Simulation summary

| Crystal | Space group | Functional | Result |
|---|---|---|---|
| RuNiLaP2 | I-4m2 | r²SCAN | principal EFG component V_zz at the P site 1.34 ×10²¹ V/m²; EFG asymmetry parameter η at the P site 0.21 |
| WK2Br2Cl4 | I4/m | r2SCAN+U+rVV10 | average QTAIM atomic volume of K 21.3 Å3; average QTAIM atomic volume of W 13.4 Å3; average QTAIM atomic volume of Br 36.3 Å3; average QTAIM atomic volume of Cl 29.9 Å3 |